## tetragonal lanthanum zinc germanide (La5ZnGe2) in I4/mcm
DFT-r2SCAN results
free-carrier plasma frequency: 1.56 eV
rms electron group velocity at EF: 1.96 ×10⁵ m/s
ρ·λ: 43.9 ×10⁻¹⁶ Ω m²
smallest principal plasma frequency: 1.47 eV
maximum plasma frequency: 1.72 eV
resistivity–mean free path product along the best axis: 40.7 ×10⁻¹⁶ Ω m²

## monoclinic silver bromide (Ag2Br3) in C2/m
r2SCAN+rVV10 results
free-carrier plasma frequency: 2.19 eV
rms electron group velocity at EF: 2.96 ×10⁵ m/s
ρ·λ: 33.3 ×10⁻¹⁶ Ω m²
smallest principal plasma frequency: 0.51 eV
maximum plasma frequency: 3.27 eV
resistivity–mean free path product along the best axis: 16.2 ×10⁻¹⁶ Ω m²

## triclinic niobium telluride (Nb9Te8) in P1
DFT-r2SCAN results
free-carrier plasma frequency: 1.16 eV
rms electron group velocity at EF: 1.56 ×10⁵ m/s
ρ·λ: 61.7 ×10⁻¹⁶ Ω m²
smallest principal plasma frequency: 0.63 eV
maximum plasma frequency: 1.53 eV
resistivity–mean free path product along the best axis: 36.6 ×10⁻¹⁶ Ω m²

## orthorhombic intermetallic LaY3Bi4 in Cmmm
r2SCAN+rVV10 results
free-carrier plasma frequency: 1.74 eV
rms electron group velocity at EF: 5.86 ×10⁵ m/s
ρ·λ: 98.0 ×10⁻¹⁶ Ω m²
smallest principal plasma frequency: 1.69 eV
maximum plasma frequency: 1.85 eV
resistivity–mean free path product along the best axis: 88.2 ×10⁻¹⁶ Ω m²

## Sc3Zr2Ag in P4/mmm
DFT-r2SCAN results
free-carrier plasma frequency: 3.28 eV
rms electron group velocity at EF: 2.92 ×10⁵ m/s
ρ·λ: 14.7 ×10⁻¹⁶ Ω m²
smallest principal plasma frequency: 2.65 eV
maximum plasma frequency: 3.55 eV
resistivity–mean free path product along the best axis: 12.8 ×10⁻¹⁶ Ω m²

## Sr3Ag3Zn in C2/m
DFT-r2SCAN results
free-carrier plasma frequency: 2.92 eV
rms electron group velocity at EF: 4.44 ×10⁵ m/s
ρ·λ: 27.5 ×10⁻¹⁶ Ω m²
smallest principal plasma frequency: 2.34 eV
maximum plasma frequency: 3.25 eV
resistivity–mean free path product along the best axis: 23.5 ×10⁻¹⁶ Ω m²

## tetragonal intermetallic Li2Mg3Ir2Al in P-4m2
DFT-r2SCAN results
free-carrier plasma frequency: 5.66 eV
rms electron group velocity at EF: 8.03 ×10⁵ m/s
ρ·λ: 12.7 ×10⁻¹⁶ Ω m²
smallest principal plasma frequency: 5.20 eV
maximum plasma frequency: 5.87 eV
resistivity–mean free path product along the best axis: 11.8 ×10⁻¹⁶ Ω m²

## cubic intermetallic YNi4Sn12 in Im-3
DFT-r2SCAN results
free-carrier plasma frequency: 3.23 eV
rms electron group velocity at EF: 5.29 ×10⁵ m/s
ρ·λ: 26.2 ×10⁻¹⁶ Ω m²